With HSE06@PBE, we obtain for Ca2Be4AsP3 (space group Cm) a calculated band gap of 1.40 eV.
With LDA, we obtain for Pt3Fe (space group P4/mmm) a cell parameter a of 3.842 Å and a unit cell dimension c of 3.805 Å.
With LDA, we obtain for a MnRh(110) slab (space group Pm-3m) (t_film = 4.2 Å) a surface energy γ of 2.41 J m⁻².
With GGA-PBEsol, we obtain for NbZrCN (space group P4/mmm) a cell parameter a of 3.174 Å, a unit cell dimension c of 4.531 Å, a density ρ of 7.643 g/cc, a nearest-neighbor distance averaged over all atoms of 2.245 Å and a minimum nearest-neighbour distance of 2.245 Å.
Calculations on a two-dimensional structure of MoWS2Te2 with GGA-PBE (remark: doubtful: the cell and its end members may not have kept one structure) yield an alloy formation energy referenced to the corresponding WSTe and MoSTe sheets of -2.848 meV per atom.
With LDA, we obtain for a Ta2VCN2(010) slab (space group Amm2) (t_film = 13.4 Å) a work function of 4.47 eV.
With GGA-PBE, we obtain for WV3O8 (space group Pmmm) a mean density of states in a window of roughly ±0.4 eV centred on EF of 0.512 states/eV per atom, a spin polarisation of the electronic states near the Fermi level of 72.20 % and a largest single-site spin moment (m_max) of 1.552 μB.
With GGA-PBE, we obtain for PbGe2Si3C6 (space group P31m) an E_form of 0.33 eV atom⁻¹.
With WC, we obtain for an YGaAlN3(100) slab (space group P21) (t_film = 15.3 Å) a conduction band minimum below the vacuum level of 1.37 eV.
With GGA-PBEsol, we obtain for neutral V(Ti) (site 1 of 3) in Ti8Si7Ge (space group C2/m) (32-atom cell, chemical potentials of the pure elements) an E_form of 1.63 eV.
With GGA-PBEsol, we obtain for neutral Ti(Zn) in Cu3Au-type TiZn3 (simulation box of 32 atoms) (remark: doubtful: the average over energy may be far from the value at the Fermi level itself, and can even change the other way) a mean density of states in a window of roughly ±0.4 eV centred on EF of 0.712 states/eV per atom.
With GGA-PBEsol, we obtain for neutral V(N) (next to 3 Al and 1 In) in InAlN2 (space group P3m1) (simulation box of 36 atoms) (remark: doubtful) a net spin magnetisation per cell of 0.397 μB and a largest single-site spin moment (m_max) of 0.012 μB.
With GFN1-xTB (tight binding), we obtain for InGa5P3As3 (space group P31m) a compression modulus of 66 GPa.
Calculations on a beta-trisilicon tetranitride(0001) slab (t_film = 5.9 Å) with MS2 yield a calculated minimum direct energy gap of 2.546 eV. In experiments on bulk Si3N4 (c (cubic), Fd-3m), the band gap is 4.8 eV.
With r²SCAN, we obtain for ZrTi3Re8 (space group P3m1) a cell volume per atom of 16.4 A^3/atom.
Calculations on a zinc-blende boron nitride(110) slab (t_film = 3.8 Å) with GGA-PBE yield a nearest-neighbor distance averaged over all atoms of 1.486 Å, a slab thickness between the outermost nuclei of 2.618 Å and a minimum nearest-neighbour distance of 1.455 Å.